compound  symmetry  system  functional  result
Ni3IrRu4  Fmm2  under biaxial strain of -1% in the (010) plane  DFT (PBEsol)  maximum distance from Ir to its first-shell neighbors 2.631 Å; lattice strain perpendicular to the (010) planes 0.823 %
AuNi2Ir  Pmmm  pressurized to 4.5 GPa  DFT (PBE)  maximum distance from Ir to its first-shell neighbors 2.769 Å; relative volume change -2.163 %